Computed values

Compound, System, Theory, Remark, ¹⁷O quadrupole coupling constant (C_Q) [MHz]
Ga-Zn-O in the amorphous phase (Ga:Zn at. ratio 1:1), "O atom (bonded to 1 Ga and 3 Zn; 3.47 Å from the defect) at an O vacancy holding one H (charge +1; as H on metal; the missing O was bonded to 1 Ga and 3 Zn; nearest metals Zn at 2.0 Å, Zn at 2.0 Å, Ga at 2.1 Å, Zn at 2.1 Å and Ga at 3.2 Å)", HSE06 on r2SCAN geometries, such values missed their lab check; a learned potential made the glass, -2.45